Computed values

r2SCAN with semicore states run on amorphous InGaZnO4 (cooled at 3 K/ps), Zn atom (bonded to 5 O at 1.96 to 2.36 Å), defect-free, quenched sample 5 (remark: such values missed their lab check; a learned potential made the glass) finished: quadrupole coupling C_Q of ⁶⁷Zn = 28.2 MHz